DFT results

formula  system  theory  remark  log10 of the reverse rate constant in s⁻¹ (250 °C)
amorphous HfO2 with 6.7 OH per nm²  reaction O-H* + Hf(NEtMe)4 → O-Hf(NEtMe)3* + HNEtMe (Hf(NEtMe)4 = tetrakis(ethylmethylamido)hafnium) at a full inhibitor layer of (dimethylamino)trimethylsilane (bound by SiMe3(NMe2) + H* → SiC3H9* + C2H7N; 2.5 per nm²), less one molecule per cell,, 1.19 nm² cell, gas at 10 Pa  transition-state theory on HSE06-D3(BJ)//r2SCAN+rVV10  not checked against measurements; from a constrained structure, not a true saddle; one patch of a glass that a learned potential made; the top may be a constrained point on the way into the layer; with estimated vibrations  3.2